At the PET-OMat-S (machine-learned potential) level, WVO₄ (space group #65) (remark: doubtful: it relaxed to a cell whose proportions differ from the given one's by over 8%) shows a V/N of 11.5 Å^3/atom.
According to GFN1-xTB (tight binding), Ge7Si5 (space group Cm) has a compression modulus of 76 GPa.
At the PET-OMat-S (machine-learned potential) level, CrMoCN (space group P-6m2) (remark: without LO-TO splitting) shows an ω_max(Γ) of 713 cm⁻¹.
According to DFT (PBEsol), the (0 0 1) C11b TaNi₂ surface (15.6 Å thick film) has a vacuum work function of 5.16 eV.
According to DFT (PBEsol), Ge substituting for P (site 2 of 5) in InAl₆P₅As₂ (space group #44) (10% Ge doping) has a cell parameter a of 3.941 Å, a cell length b of 3.944 Å, a lattice constant c of 39.69 Å, an average distance from the impurity site to the 4 nearest atoms of 2.461 Å and a volume change per atom of 1.123 %.
According to HSE06@PBE, CaMgC₂N₄ (space group #12) has a calculated band-gap energy of 4.89 eV.
At the PET-OMat-S (machine-learned potential) level, a neutral N vacancy in ZnSiN₂ (space group #166) (relative to the pure elements, supercell of 28 atoms) shows a formation energy E_f of 2.67 eV.
According to DFT (PBE), In substituting for Bi in a sheet of BiSbTe3 (1 in 4) (remark: doubtful) has a conduction band minimum below the vacuum level of 4.59 eV.